First-principles data

crystal; symmetry; case; theory; ionization potential [eV]; expt.
CaZnAsH (11-20) surface; #166; d_slab = 4.1 Å; PBEsol; 4.5; -
CuSbS2 (001) surface; #15; d_slab = 8.0 Å; r²SCAN; 4.9; CuSbS2 (Pnma): ionisation energy = 4.98 eV (XPS)